YAgS2 [Imma] / r2SCAN shifted to the HSE06 gap / refractive index at 589 nm (along a) 2.73 / refractive index at 589 nm (along b) 2.79 / refractive index at 589 nm (along c) 2.62
yttrium chromate(V) (YCrO4) [P2_1/c] / r2SCAN+U shifted to the HSE06 gap / refractive index at 589 nm (along b) 2.23 / refractive index at 589 nm (perpendicular to the ab plane) 2.26 / refractive index at 589 nm (along a) 2.40
C20H10F10 [P-1] / r2SCAN+rVV10 shifted to the HSE06 gap / refractive index at 589 nm (at 50° from c) 1.49 / refractive index at 589 nm (at 38° from a) 1.84 / refractive index at 589 nm (at 32° from b) 3.48
K3Ba2RuO6 [C2/m] / r2SCAN shifted to the HSE06 gap / refractive index at 589 nm (nearly perpendicular to the ab plane) 2.03 / refractive index at 589 nm (at 8° from a) 2.12 / refractive index at 589 nm (along b) 2.13
PbCPH6Br3 [Pm] / r2SCAN+rVV10 shifted to the HSE06 gap / refractive index at 589 nm (at 36° from a) 2.21 / refractive index at 589 nm (along b) 2.26 / refractive index at 589 nm (at 31° from c) 2.30
NaPdInF6 [P-31c] / r2SCAN shifted to the HSE06 gap / refractive index at 589 nm (across c) 1.54 / refractive index at 589 nm (along c) 1.49
Cu2CdSiSe2S2 [Fmm2] / r2SCAN shifted to the HSE06 gap / refractive index at 589 nm (along a) 2.81 / refractive index at 589 nm (along b) 2.91 / refractive index at 589 nm (along c) 2.96
Cs3VCl6·4H2O [Immm] / r2SCAN+U shifted to the HSE06 gap / refractive index at 589 nm (along a) 1.57 / refractive index at 589 nm (along b) 1.62 / refractive index at 589 nm (along c) 1.57
Li3CoH6 [C2/m] / r2SCAN shifted to the HSE06 gap / refractive index at 589 nm (at 13° from c) 1.96 / refractive index at 589 nm (along b) 1.98 / refractive index at 589 nm (at 22° from a) 1.99
Sr3ZrF10 [Cmcm] / r2SCAN shifted to the HSE06 gap / refractive index at 589 nm (along a) 1.53 / refractive index at 589 nm (along b) 1.52 / refractive index at 589 nm (along c) 1.54
Sc4Ti3O12 [P1] / r2SCAN shifted to the HSE06 gap / refractive index at 589 nm (at 41° from c) 2.22 / refractive index at 589 nm (at 35° from b) 2.26 / refractive index at 589 nm (at 49° from a) 2.30
BaAgBiSe3 [P2_1/m] / r2SCAN+rVV10 shifted to the HSE06 gap / refractive index at 589 nm (nearly perpendicular to the bc plane) 3.33 / refractive index at 589 nm (at 3° from c) 3.39 / refractive index at 589 nm (along b) 3.53
CsNpBr6 [R-3m] / r2SCAN+rVV10 shifted to the HSE06 gap / refractive index at 589 nm (across c) 2.38 / refractive index at 589 nm (along c) 2.30
Bi5Al3Cl12 [R-3c] / r2SCAN+rVV10 shifted to the HSE06 gap / refractive index at 589 nm (across c) 2.44 / refractive index at 589 nm (along c) 2.81
Cu2PdF8 [C2/m] / r2SCAN+rVV10 shifted to the HSE06 gap / refractive index at 589 nm (along b) 2.03 / refractive index at 589 nm (at 49° from c) 2.19 / refractive index at 589 nm (at 36° from a) 2.30
Rb2Y2PtO6 [C2/m] / r2SCAN shifted to the HSE06 gap / refractive index at 589 nm (nearly perpendicular to the ab plane) 1.85 / refractive index at 589 nm (at 3° from a) 2.00 / refractive index at 589 nm (along b) 2.01
CaRuO4F [C2/m] / r2SCAN shifted to the HSE06 gap / refractive index at 589 nm (along b) 1.94 / refractive index at 589 nm (at 5° from a) 2.07 / refractive index at 589 nm (nearly perpendicular to the ab plane) 2.18
NiP3O9 [P-1] / r2SCAN+U shifted to the HSE06 gap / refractive index at 589 nm (at 42° from b) 1.02 / refractive index at 589 nm (at 37° from c) 1.44 / refractive index at 589 nm (at 48° from a) 1.69
Li2Pd(OH)6·2H2O [P2_1/c] / r2SCAN+rVV10 shifted to the HSE06 gap / refractive index at 589 nm (perpendicular to the bc plane) 1.79 / refractive index at 589 nm (along c) 1.83 / refractive index at 589 nm (along b) 1.86
BaNiPuS4 [P-1] / r2SCAN shifted to the HSE06 gap / refractive index at 589 nm (at 28° from a) 1.55 / refractive index at 589 nm (at 32° from b) 2.15 / refractive index at 589 nm (perpendicular to the ab plane) 2.71
Sr3ScAs3 [Cmce] / r2SCAN+rVV10 shifted to the HSE06 gap / refractive index at 589 nm (along a) 3.40 / refractive index at 589 nm (along b) 3.19 / refractive index at 589 nm (along c) 3.13
LiNiIrF6 [P4_2nm] / r2SCAN+U shifted to the HSE06 gap / refractive index at 589 nm (across c) 1.64 / refractive index at 589 nm (along c) 1.68
Fr2KGa9 [I-4m2] / r2SCAN shifted to the HSE06 gap / refractive index at 589 nm (across c) 4.37 / refractive index at 589 nm (along c) 5.53
CoRhF6 [C2] / r2SCAN+U shifted to the HSE06 gap / refractive index at 589 nm (at 24° from c) 0.77 / refractive index at 589 nm (along b) 0.45 / refractive index at 589 nm (at 24° from a) 1.46
Er7FeI12 [R-3] / r2SCAN+rVV10 shifted to the HSE06 gap / refractive index at 589 nm (across c) 2.83 / refractive index at 589 nm (along c) 2.77
SnAt2 [P6_3mc] / r2SCAN shifted to the HSE06 gap+SOC / refractive index at 589 nm (across c) 4.15 / refractive index at 589 nm (along c) 3.66
FrRb2Ag3P2 [R-3m] / r2SCAN+rVV10 shifted to the HSE06 gap / refractive index at 589 nm (across c) 3.36 / refractive index at 589 nm (along c) 2.99
C7H5CuN4S [P21/c] / r2SCAN+rVV10 shifted to the HSE06 gap / refractive index at 589 nm (nearly perpendicular to the ab plane) 1.84 / refractive index at 589 nm (along b) 2.19 / refractive index at 589 nm (at 6° from a) 2.23
CsCrP2Se5S2 [C2] / r2SCAN+rVV10 shifted to the HSE06 gap / refractive index at 589 nm (perpendicular to the ab plane) 2.45 / refractive index at 589 nm (along b) 2.67 / refractive index at 589 nm (along a) 2.81
LiBaCeS3 [Cmcm] / r2SCAN+rVV10 shifted to the HSE06 gap / refractive index at 589 nm (along a) 2.19 / refractive index at 589 nm (along b) 2.13 / refractive index at 589 nm (along c) 2.15
CsCoMo2O8 [C2/m] / r2SCAN+U shifted to the HSE06 gap / refractive index at 589 nm (at 14° from c) 1.98 / refractive index at 589 nm (at 23° from a) 2.00 / refractive index at 589 nm (at 12° from b) 2.00
Ca2MnTaO6 [P-1] / r2SCAN+U shifted to the HSE06 gap / refractive index at 589 nm (at 60° from c) 2.05 / refractive index at 589 nm (at 16° from a) 2.14 / refractive index at 589 nm (at 23° from b) 2.16